Simulation summary

## PuOs2Si2 (I4/mmm), (100) face, film 4.1 angstroms in thickness
DFT-LDA results
remark: doubtful
net magnetic moment μ: 0.83 Bohr magnetons per atom

## Cr3Fe2Ir4 (Immm)
DFT (PBEsol) results
remark: not the ground state; doubtful: two programs disagree under PBEsol
net magnetic moment μ: 0.41 Bohr magnetons per atom

## Ti6Al2C, slab model of the (111) surface, thickness t ≈ 14 Å (ordered-cell indices)
DFT (PBEsol) results
net magnetic moment μ: 0.03 Bohr magnetons per atom

## MoZnInF6 (P312)
HSE06 hybrid DFT results
net magnetic moment μ: 0.33 Bohr magnetons per atom

## Zr3Mn3Ge2Si (P-62m), (10-10) face, film 17.0 angstroms in thickness
HSEsol results
net magnetic moment μ: 0.97 Bohr magnetons per atom

## ordered EuSe0.5S1.5 (Imm2)
DFT (PBEsol) results
net magnetic moment μ: 2.00 Bohr magnetons per atom

## UAg2Tl2Se4 (C2/m), (010) face, film 4.2 angstroms in thickness
DFT (PBEsol) results
net magnetic moment μ: 0.22 Bohr magnetons per atom

## TiNb2V (F-43m), (110) face, film 9.0 angstroms in thickness
DFT (PBEsol) results
net magnetic moment μ: 0.22 Bohr magnetons per atom

## TaTi2O6 (P42/mnm), (001) face, film 13.4 angstroms in thickness
r²SCAN+D3(BJ)-ATM results
net magnetic moment μ: 0.11 Bohr magnetons per atom

## Y4Co4Ga (C2/m), (010) surface, 6.0 Å film
DFT (PBEsol) results
net magnetic moment μ: 0.17 Bohr magnetons per atom

## Mn6Al2GaB6 (C2/m)
DFT (PBEsol) results
net magnetic moment μ: 0.14 Bohr magnetons per atom

## MnPd3Au2Ni6 (Pmm2)
DFT (PBEsol) results
remark: doubtful
net magnetic moment μ: 0.64 Bohr magnetons per atom

## Ti2TaMn3 (P4/mmm), (110) face, film 6.3 angstroms in thickness
DFT (PBEsol) results
net magnetic moment μ: 0.53 Bohr magnetons per atom

## Sr2CoPtO6, (100) film, about 8 Å thick, with Se for the outermost O
DFT-LDA results
net magnetic moment μ: 0.35 Bohr magnetons per atom

## ScVSb (Pnma), (100) face, film 10.7 angstroms in thickness
DFT (PBEsol) results
net magnetic moment μ: 0.33 Bohr magnetons per atom

## double perovskite Sc2MnNiO6, (010) face, film 8.0 angstroms in thickness
r²SCAN+rVV10 results
remark: not the ground state
net magnetic moment μ: 0.50 Bohr magnetons per atom

## Ni4Cu3 (I4/mmm)
DFT (PBEsol) results
net magnetic moment μ: 0.25 Bohr magnetons per atom

## URuGa (P-62m)
BEEF-vdW results
net magnetic moment μ: 0.62 Bohr magnetons per atom

## Nb2Mn3Al (P63/mmc)
DFT (PBEsol) results
net magnetic moment μ: 0.27 Bohr magnetons per atom

## Cu2NiGeO5 (C2/m)
DFT-LDA results
net magnetic moment μ: 0.17 Bohr magnetons per atom

## copper(II) hexafluorozirconate (CuZrF6) (C2/m), (001) face, film 4.1 angstroms in thickness
DFT (PBEsol) results
net magnetic moment μ: 0.12 Bohr magnetons per atom

## Rh2Ni3 (R-3m), (10-11) surface, 4.5 Å film
DFT (PBEsol) results
remark: doubtful
net magnetic moment μ: 0.57 Bohr magnetons per atom

## platinum (Pt), slab model of the (111) surface, around 9 angstroms thick, outermost platinum swapped out for cobalt
HSE06 hybrid DFT results
remark: doubtful: the cells may be in different spin or electronic states, so their differences needn't come from the stated change
net magnetic moment μ: 1.25 Bohr magnetons per atom

## NiAsO4 (I41md), (110) face, film 13.2 angstroms in thickness
r2SCAN meta-GGA results
net magnetic moment μ: 0.17 Bohr magnetons per atom